First-principles data

trigonal ScInCrWO8 [P3m1] by HSE06 (remark: doubtful: two programs disagree under PBEsol) -> mean distance from W to its 4 nearest neighbours 1.771 Å
orthorhombic HfTiSi [Pnma] by HSE06 -> density of states within about 0.4 eV of the Fermi level 0.595 states/eV per atom